LiCo(CO3)2 (R-3) by r2SCAN+U → splitting of the top two valence bands 0.01 eV